At the the study of doping limits (r2SCAN+rVV10, against HSE06's band edges) level, Mg4CdTe5 (P3m1) shows an n-type doping limit below the conduction band minimum of 0.21 eV. According to the study of doping limits (r2SCAN, against HSE06's band edges), the cesium terbium zinc selenide CsTbZnSe3 (Cmcm) has an n-type doping limit below the conduction band minimum of 0.56 eV, a p-type pinning energy relative to the VBM of -0.20 eV and a larger of the n-type and p-type doping limits of 0.56 eV. According to the study of doping limits (r2SCAN+rVV10, against HSE06's band edges), CdBeSe2 (Pna21) has an n-type doping limit below the conduction band minimum of 0.31 eV and a p-type pinning energy relative to the VBM of -0.46 eV. At the the study of doping limits (r2SCAN+rVV10, against HSE06's band edges) level, Cu2ZnSiSe4 (Pmn21) shows an n-type doping limit below the conduction band minimum of 1.101 eV and a p-type pinning energy relative to the VBM of 0.01 eV. At the the study of doping limits (r2SCAN, against HSE06's band edges) level, Ba2CaC6O6N6 (R-3) shows an n-type doping limit below the conduction band minimum of 1.33 eV and a p-type pinning energy relative to the VBM of 1.88 eV. According to the study of doping limits (r2SCAN+rVV10, against HSE06's band edges), Zn2SnSiN4 (Pmn21) has an n-type doping limit below the conduction band minimum of 0.17 eV and a p-type pinning energy relative to the VBM of 0.81 eV. At the the study of doping limits (r2SCAN, against HSE06's band edges) level, the copper magnesium tin telluride Cu2MgSnTe4 (I-4) shows an n-type doping limit below the conduction band minimum of 0.29 eV, a p-type pinning energy relative to the VBM of 0.06 eV and a min(n-type doping limit below CBM, p-type doping limit above VBM) of 0.06 eV. At the the study of doping limits (r2SCAN+rVV10, against HSE06's band edges) level, the strontium yttrium oxide SrY2O4 (Pnma) shows an n-type doping limit below the conduction band minimum of 0.16 eV and a p-type pinning energy relative to the VBM of 0.78 eV. According to the study of doping limits (r2SCAN, against HSE06's band edges), CdTeO4 (P2/c) has an n-type doping limit below the conduction band minimum of -1.01 eV, a p-type pinning energy relative to the VBM of 1.33 eV and a min(n-type doping limit below CBM, p-type doping limit above VBM) of -1.01 eV. According to the study of doping limits (r2SCAN, against HSE06's band edges), Cu2InAlSe3S (P1) has an n-type doping limit below the conduction band minimum of 0.39 eV, a p-type pinning energy relative to the VBM of -0.11 eV and a min(n-type doping limit below CBM, p-type doping limit above VBM) of -0.11 eV. According to the study of doping limits (r2SCAN, against HSE06's band edges), AgZnGaTe3 (Cm) has an n-type doping limit below the conduction band minimum of 0.328 eV and a p-type pinning energy relative to the VBM of -0.21 eV. According to the study of doping limits (r2SCAN, against HSE06's band edges), CdGa4As4S (R3m) has an n-type doping limit below the conduction band minimum of -0.18 eV and a p-type pinning energy relative to the VBM of -0.22 eV. According to the study of doping limits (r2SCAN, against HSE06's band edges), chalcopyrite MgSnAs2 has an n-type doping limit below the conduction band minimum of -0.32 eV and a p-type pinning energy relative to the VBM of 0.36 eV. At the the study of doping limits (r2SCAN, against HSE06's band edges) level, CuAlGeTe4 (I-4) shows an n-type doping limit below the conduction band minimum of 0.11 eV, a p-type pinning energy relative to the VBM of 0.28 eV and a larger of the n-type and p-type doping limits of 0.28 eV. According to the study of doping limits (r2SCAN+rVV10, against HSE06's band edges), MgInGaTe4 (I-4) has an n-type doping limit below the conduction band minimum of 0.663 eV and a p-type pinning energy relative to the VBM of 0.74 eV. At the the study of doping limits (r2SCAN, against HSE06's band edges) level, InAlO3 (P63/mmc) shows an n-type doping limit below the conduction band minimum of -0.65 eV and a p-type pinning energy relative to the VBM of 0.77 eV. According to the study of doping limits (r2SCAN, against HSE06's band edges), CdSnAsP (I212121) has an n-type doping limit below the conduction band minimum of -0.656 eV and a p-type pinning energy relative to the VBM of 0.05 eV. According to the study of doping limits (r2SCAN, against HSE06's band edges), the indium aluminum phosphide InAl2P3 (Cc) has an n-type doping limit below the conduction band minimum of -0.49 eV and a p-type pinning energy relative to the VBM of -0.10 eV. At the the study of doping limits (r2SCAN, against HSE06's band edges) level, rock-salt GaN (Fm-3m) shows an n-type doping limit below the conduction band minimum of -0.185 eV and a p-type pinning energy relative to the VBM of 0.94 eV. According to the study of doping limits (r2SCAN, against HSE06's band edges), Ga4SiC4 (P63mc) has an n-type doping limit below the conduction band minimum of 1.16 eV and a p-type pinning energy relative to the VBM of 1.08 eV. According to the study of doping limits (r2SCAN, against HSE06's band edges), Sc2S3-type Lu2Se3 has an n-type doping limit below the conduction band minimum of -0.97 eV and a p-type pinning energy relative to the VBM of 0.33 eV. At the the study of doping limits (r2SCAN+rVV10, against HSE06's band edges) level, the titanium sulfide TiS3 (P21/m) shows an n-type doping limit below the conduction band minimum of -0.96 eV and a p-type pinning energy relative to the VBM of -0.62 eV. According to the study of doping limits (r2SCAN, against HSE06's band edges), SrAg2GeSe4 (I-4) has an n-type doping limit below the conduction band minimum of 0.95 eV. At the the study of doping limits (r2SCAN+rVV10, against HSE06's band edges) level, LiHgI3 (Cmc21) shows an n-type doping limit below the conduction band minimum of 0.99 eV and a p-type pinning energy relative to the VBM of 0.58 eV.